Simulation summary

TM gives a neutral P-site vacancy in Cu2Ca2PAs in P-6m2 (supercell of 24 atoms) (remark: doubtful: the cell isn't fully relaxed) a mean density of states in a window of roughly ±0.4 eV centred on EF of 0.260 states/eV per atom.
r²SCAN predicts that a neutral Mo self-interstitial in Mo2TlO2Cl7 in P-1 (24-atom simulation cell, with respect to the elemental phases) (remark: doubtful: it includes the strain energy of another functional's geometry) has a defect formation energy of 1.19 eV.
SevenNet-0 (machine-learned potential) gives Rh6CuNiAl4 in I4/mmm a transverse wave speed cT in a polycrystalline solid of 2.305 km s⁻¹ and a Debye temperature from elastic wave velocities of 325.7 K.
HSE06 gives Pd3Sc2Y in P4/mmm a calculated band gap of 0.00 eV.
r²SCAN gives FeRb2F5 in P4/mmm (remark: not the ground state) a largest atomic spin magnetic moment of 4.262 Bohr magnetons. In experiments on FeRb2F5 (Pnma), the ordered moment is 3.5 μB (for Fe, extrapolated to 0 K).
optB88-vdW gives a neutral Rh-site vacancy in Rh2PtCdO6 in Cmmm (supercell of 30 atoms) a mean density of states in a window of roughly ±0.4 eV centred on EF of 0.699 states/eV per atom.
MACE-MPA-0 (machine-learned potential) predicts that Ga4YLaCa2Si4 in C2/m has a mean atomic volume of 21.6 Å^3/atom.
HSE06 predicts that the Au2Sc2Mg(100) surface in P4/mbm (film 7.6 angstroms in thickness) has a mean density of states in a window of roughly ±0.2 eV centred on EF of 0.555 states/eV per atom.